First-principles data

crystal	space group	method	bulk modulus K [GPa]
TiWFe4Al2	I41/amd, No. 141	DFT (r2SCAN)	237
CaNdSc4O8	P21/c, No. 14	DFT (r2SCAN)	165
Mg4NbRh4Zn	Cmmm, No. 65	DFT (r2SCAN)	97
Ir19Al16Si26	C2, No. 5	DFT (r2SCAN)	186